At the r²SCAN level, strontium vanadium oxide (SrVO3) in R-3m, rhombohedral (remark: doubtful: the cells may be in different spin or electronic states, so their differences needn't come from the stated change) shows a lattice parameter a of 5.413 Å, a length of lattice vector c of 6.632 Å, a mass per unit volume of 5.522 g cm⁻³ and an average nearest-neighbour interatomic distance of 2.073 Å.